## single interstitial Ca atom in a-TiO2, charge state +2, EF at midgap, averaged over the lowest-energy site of each cell
r2SCAN+rVV10 on r2SCAN geometries results
remark: not checked against measurements; a learned potential made the glass
incorporation energy with respect to bulk Ca: -6.95 eV
solution energy relative to a free Ca atom: -9.19 eV

## H-containing amorphous SiBCN (8 at.% H, simulated as Si28B24N54C8H10), one Xe atom, at the minimum-energy site of one simulation cell, centre 3.09 Å from the closest atom of the guest-free glass, closest contact Xe···H = 3.10 Å
PBE0-D3(BJ) on r2SCAN+rVV10 geometries results
remark: not checked against measurements; the glass is a bond-switching model
incorporation energy relative to the isolated gas species (negative if bound): -0.60 eV

## single interstitial Ir atom in a-Y2Si2O7, charge state +1, EF at midgap, averaged over the lowest-energy site of each cell
PBEsol on r2SCAN geometries results
remark: not checked against measurements; a learned potential made the glass; the glass settled further in some cells
incorporation energy with respect to bulk Ir: 3.62 eV
solution energy relative to a free Ir atom: -4.75 eV

## titanium monosilicide (TiSi) in Pnma, Bi_Si
RPBE on r2SCAN geometries results
remark: not checked against measurements
Bi impurity formation energy, referenced to bulk Bi and bulk Si: 3.37 eV

## an extra Zn atom in amorphous Ta2N, relaxed from the largest voids, mean over sites
PBEsol on r2SCAN geometries results
remark: not checked against measurements; a learned potential made the glass; the glass settled further at some sites
incorporation energy with respect to bulk Zn: 0.03 eV

## tantalum (Ta) in P42/mnm, Rh_i
RPBE on r2SCAN geometries results
remark: not checked against measurements
E_sol(Rh) vs. bulk Rh: 1.68 eV

## Ti5Si3 in P63/mcm, K on Ti's site, the lowest of the inequivalent sites, rich limits set by the pure elements or spontaneous vacancies, ignoring other compounds
RPBE on r2SCAN geometries results
remark: not checked against measurements
heat of solution of bulk potassium at the Ti-rich limit: 5.25 eV
heat of solution of bulk potassium at the Si-rich limit: 4.05 eV

## single interstitial P atom in a-TaB2, largest interstitial voids as initial sites, relaxed, arithmetic mean over sites
PBEsol on r2SCAN geometries results
remark: not checked against measurements; a learned potential made the glass
incorporation energy with respect to bulk P: 0.78 eV

## ZrSi2 in Cmcm, In on Si's site, the lowest of the inequivalent sites, rich limits set by the pure elements or spontaneous vacancies, ignoring other compounds
optB86b-vdW on r2SCAN geometries results
remark: not checked against measurements
heat of solution of bulk indium at the Zr-rich limit: -0.27 eV
heat of solution of bulk indium at the Si-rich limit: 0.74 eV

## tantalum nitride (TaN) in P-6m2, Pt_N, chemical potentials bounded by the elemental phases or spontaneous vacancy formation, competing compounds not considered
RPBE on r2SCAN geometries results
remark: not checked against measurements
heat of solution of bulk platinum at the Ta-rich limit: 7.17 eV
heat of solution of bulk platinum at the N-rich limit: 9.06 eV

## molybdenum mononitride (MoN) in Pnma, Rh_N
PBEsol on r2SCAN geometries results
remark: not checked against measurements; the perfect host can distort, which makes this less sure
heat of solution of rhodium (references: bulk Rh, N2): 5.98 eV

## TiAl3 in I4/mmm, Cr on Al's site, the lowest of the inequivalent sites
r²SCAN results
remark: not checked against measurements
Cr impurity formation energy, referenced to bulk Cr and bulk Al: 1.30 eV

## titanium disilicide (TiSi2) in Cmcm, Cl bound to the Ti vacancy, chlorine absorbed from gaseous Cl2 at a site bordered by 8 Si, counting the cost of creating the vacancy by moving one Ti to its elemental phase
RPBE on rescaled r2SCAN geometries results
remark: not checked against measurements
energy of solution ΔE_sol (ZPE not included): 5.73 eV
heat of solution with the ZPE correction calculated in r2SCAN: 5.75 eV

## AlMo3 in Pm-3n, Ta_Al, chemical potentials bounded by the elemental phases or spontaneous vacancy formation, competing compounds not considered
optB86b-vdW on r2SCAN geometries results
remark: not checked against measurements
heat of solution of bulk tantalum at the Mo-rich limit: 0.41 eV
heat of solution of bulk tantalum at the Al-rich limit: 1.32 eV

## ruthenium monosilicide (RuSi) in Pm-3m, Ta_Si, chemical potentials bounded by the elemental phases or spontaneous vacancy formation, competing compounds not considered
RPBE on r2SCAN geometries results
remark: not checked against measurements; may not be converged with the cell's size
heat of solution of bulk tantalum at the Ru-rich limit: 0.41 eV
heat of solution of bulk tantalum at the Si-rich limit: 0.88 eV

## ruthenium aluminide (RuAl) in Pm-3m, Br_i, ground-state site, Br next to 2 Al and 4 Ru, Al displaced from lattice positions, reference Br2(g)
PBEsol on rescaled r2SCAN geometries results
remark: not checked against measurements; the small cell strains the interstitial, raising its energy
energy of solution ΔE_sol (ZPE not included): 6.57 eV
heat of solution with the ZPE correction calculated in r2SCAN: 6.61 eV

## tungsten (W) in Pm-3n, Be_W, lowest-energy inequivalent site
RPBE on r2SCAN geometries results
remark: not checked against measurements
E_sol(Be) vs. bulk Be: 0.98 eV

## NbSi2 in P6222, Mn on Nb's site, rich limits set by the pure elements or spontaneous vacancies, ignoring other compounds
RPBE on r2SCAN geometries results
remark: not checked against measurements
heat of solution of bulk manganese at the Nb-rich limit: 1.45 eV
heat of solution of bulk manganese at the Si-rich limit: -0.13 eV

## Ga2O3 in non-crystalline form, one Ar atom, at the minimum-energy site of one simulation cell, centre 1.49 Å from the closest atom of the guest-free glass, closest contact Ar···O = 2.67 Å
rev-vdW-DF2 on r2SCAN+rVV10 geometries results
remark: not checked against measurements; a learned potential made the glass; bonds of the glass change
incorporation energy relative to the isolated gas species (negative if bound): 1.59 eV

## AlSc in Pm-3m, Ni_Al, chemical potentials bounded by the elemental phases or spontaneous vacancy formation, competing compounds not considered
RPBE on r2SCAN geometries results
remark: not checked against measurements
heat of solution of bulk nickel at the Sc-rich limit: -0.75 eV
heat of solution of bulk nickel at the Al-rich limit: 0.11 eV

## divanadium nitride (V2N) in P-31m, Mg_V
optB86b-vdW on r2SCAN geometries results
remark: not checked against measurements
Mg impurity formation energy, referenced to bulk Mg and bulk V: 1.65 eV

## IrAl in Pm-3m, V on Ir's site
optB86b-vdW on r2SCAN geometries results
remark: not checked against measurements
V impurity formation energy, referenced to bulk V and bulk Ir: 1.31 eV

## hafnium (Hf) in P63/mmc, Be_Hf
optB86b-vdW on r2SCAN geometries results
remark: not checked against measurements
E_sol(Be) vs. bulk Be: 0.85 eV

## zirconium diboride (ZrB2) in P6/mmm, Be_i
RPBE on r2SCAN geometries results
remark: not checked against measurements; may not be converged with the cell's size; it pushes an atom of B off its site
E_sol(Be) vs. bulk Be: 5.55 eV

## bismuth interstitial in hydrogenated silicon nitride glass (SiN:H), 20 at.% hydrogen, charge state +3, EF at midgap, averaged over the lowest-energy site of each cell
r2SCAN+rVV10 on r2SCAN geometries results
remark: not checked against measurements; the glass is a bond-switching model; the guest binds to a flaw of the glass in some cells
incorporation energy with respect to bulk Bi: 5.17 eV
solution energy relative to a free Bi atom: 2.63 eV

## zirconium carbide (ZrC) in Fm-3m, B bound to the Zr vacancy, 4 C around B, host C atoms off their lattice positions, vacancy creation counted, B2H6 precursor with H2 by-product, pure Zr reference
r²SCAN results
remark: not checked against measurements
energy of solution ΔE_sol (ZPE not included): 6.72 eV
solution energy E_sol including zero-point energy: 6.37 eV

## CoSi2 in Fm-3m, interstitial Cr
PBEsol on r2SCAN geometries results
remark: not checked against measurements
E_sol(Cr) vs. bulk Cr: -0.57 eV

## single interstitial B atom in a-Ta50N32O18, largest interstitial voids as initial sites, relaxed, arithmetic mean over sites
r²SCAN results
remark: not checked against measurements; a learned potential made the glass; the glass settled further at some sites
incorporation energy with respect to bulk B: 0.16 eV

## N6Ta5 in P63/mcm, Ni_i
PBEsol on r2SCAN geometries results
remark: not checked against measurements
E_sol(Ni) vs. bulk Ni: 2.25 eV

## one excess Pt atom in hydrogenated a-SiCN at 39 at.% H, in the 0 charge state, mean over the most stable site of each cell
r²SCAN results
remark: not checked against measurements; the glass is a bond-switching model
incorporation energy with respect to bulk Pt: 0.61 eV
solution energy relative to a free Pt atom: -5.06 eV

## CoAl in Pm-3m, Br trapped at a vacancy of Co, Br next to 8 Al and 6 Co, including the vacancy's formation, Br taken from Br2 gas, removed Co referred to the pure element
RPBE on rescaled r2SCAN geometries results
remark: not checked against measurements; run without spin, though r2SCAN would give the crystal moments
energy of solution ΔE_sol (ZPE not included): 5.66 eV
heat of solution with the ZPE correction calculated in r2SCAN: 5.67 eV

## hafnium carbide (HfC) in Fm-3m, Os_Hf
r²SCAN results
remark: not checked against measurements
Os impurity formation energy, referenced to bulk Os and bulk Hf: 4.53 eV